| crystal | symmetry | case | theory | remark | result |
|---|---|---|---|---|---|
| Ru6Cu2IrCo6 | Cm, monoclinic | under uniaxial strain of +0.8% in the [001] direction | PET-OMat-S (machine-learned potential) | not the ground state | V/N 12.6 Å³/atom |
| Ba4BiTe2I | I4/mmm, tetragonal | - | LAK | doubtful | average electron effective mass 0.36 m_0 |
| Mg2ScWO6 | R3, rhombohedral | - | vdW-DF-cx | - | E_f -2.94 eV per atom |
| Mg4NiPd2Ag | R-3m, rhombohedral | - | PET-OMat-S (machine-learned potential) | - | V/N 16.2 Å³/atom |
| CdAg3 | Pm-3m, cubic | - | WC | - | density of states within about 0.2 eV of the Fermi energy 0.267 states/eV per atom; mean magnitude of the group velocity on the Fermi surface 12.72 10⁵ m/s |
| CsZnP | P-6m2, hexagonal | under uniaxial strain of -0.8% in the [1-100] direction | PET-OMAD-S (machine-learned potential) | - | strain-induced change in total energy 0.457 meV per atom; uniaxial stress (+ tensile, − compressive) -0.706 GPa |
| NpRh2Ge2 | I4/mmm, tetragonal | (110) in-plane biaxial strain of +0.5% | PBEsol | - | V/N 17.2 Å³/atom |
| Zn2AuAl | P4/mmm, tetragonal | - | r2SCAN | doubtful | density of states within about 0.2 eV of the Fermi energy 0.268 states/eV per atom; mean magnitude of the group velocity on the Fermi surface 11.53 10⁵ m/s |
| CaAg6Ge2 | P4/mmm, tetragonal | (001) in-plane biaxial strain of +2% | r2SCAN | - | density of states within about 0.2 eV of the Fermi energy 0.256 states/eV per atom; strain-induced change in total energy 3.978 meV per atom; mean in-plane stress σ∥ (positive = tensile) 1.571 GPa |
| TaNbSe8 | P422 | - | r2SCAN | - | E_f -0.58 eV per atom |
| Rb2AgLaCl6 | Fm-3m, cubic | (110) in-plane biaxial strain of -0.75% | r2SCAN | - | strain-induced change in total energy 0.442 meV per atom; mean in-plane stress σ∥ (positive = tensile) -0.226 GPa |
| NiGeF4 | Pmn21, orthorhombic | - | PBEsol | doubtful | direction-averaged hole mass mh (harmonic mean) 1.336 m_0 |
| Ni3Zn2Sn | P-3m1, trigonal | under +2.4% shear between [11-20] and [0001] | PBEsol | - | density of states within about 0.2 eV of the Fermi energy 0.500 states/eV per atom; strain-induced change in total energy 0.847 meV per atom; shear stress 0.877 GPa |
| Ca2SiS4 | P21/m | - | PBEsol | - | V/N 21.5 Å³/atom |
| TiHf2NbO8 | C222 | - | r2SCAN | - | magnetic moment 0.08 μB per atom |
| HfZn3AlGa2 | C2/m | C2/m order with 33% unlike pairs | r2SCAN | - | crystal density 7.237 g cm⁻³; ⟨dNN⟩ 2.747 Å; lattice parameter a 9.937 Å; lattice constant b 5.509 Å; lattice parameter c 9.583 Å; conventional unit cell angle β 108.8 ° |